Cd<sub>3</sub>TeS<sub>2</sub> (space group Cmc2<sub>1</sub>) was studied in HSE, where its theoretical minimum direct band gap equals 1.95 eV and its theoretical band gap with SOC equals 1.80 eV.
GaNd<sub>3</sub>O<sub>6</sub> (space group Cmc2<sub>1</sub>) was studied in HSE (remark: 4f levels left out), where its theoretical minimum direct band gap equals 5.48 eV and its theoretical band gap with SOC equals 5.30 eV.